At the MACE-MPA-0 (machine-learned potential) level, Hf₃Cu₂ (I4/mmm) (4 GPa) shows a V/N of 17 Å^3/atom.
According to PET-OMAD-S (machine-learned potential), Cs₂CaCdBi₂ (P4̄m2) has an elastic tensor component C44 of 6.73 GPa, a ν_VRH of 0.253, a longitudinal wave velocity of the polycrystalline aggregate of 2.185 km s⁻¹, a polycrystalline shear wave velocity of 1.256 km s⁻¹ and an elastic-constant Debye temperature TD of 121.8 K.